First-principles data

We ran LAK ΔSCF on r2SCAN geometries on a hydroxyl's O at an O vacancy holding two H (charge +2) in a-InGaZnO (In:Ga:Zn = 2:3:1) (remark: a learned potential made the glass; some sites include a lasting rearrangement of the glass) and found that its dispersion (1 s.d.) of oxygen 1s core-level shifts among 8 sites is 0.33 eV.
When the O atom (of those within 4 Å) whose 1s level changes most at interstitial H (charge -1) in a-InGaZnO (In:Ga:Zn = 10:1:1) is calculated with HSE06 ΔSCF on r2SCAN geometries (remark: not checked against measurements; a learned potential made the glass; some sites aren't minima in HSE06; some sites include a lasting rearrangement of the glass; most sites probably have a lower form), the dispersion (1 s.d.) of oxygen 1s core-level shifts among 28 sites is 0.44 eV.
We ran HSE06 ΔSCF on r2SCAN geometries on a hydroxyl's O at interstitial H (charge +1) in amorphous In-Ga mixed oxide with a molar In-to-Ga ratio of 1:5 (remark: a learned potential made the glass; some sites include a lasting rearrangement of the glass) and found that its dispersion (1 s.d.) of oxygen 1s core-level shifts among 32 sites is 0.41 eV.
When the O atom (of those within 4 Å) whose 1s level changes most at an O vacancy holding one H (charge -1; with two electrons trapped on metals) in amorphous Ga-Zn oxide (Ga:Zn = 1:1) is calculated with LAK ΔSCF on r2SCAN geometries (remark: not checked against measurements; a learned potential made the glass; some sites may ionize in a larger cell; some sites aren't minima in HSE06; some sites include a lasting rearrangement of the glass), the dispersion (1 s.d.) of oxygen 1s core-level shifts among 27 sites is 0.41 eV.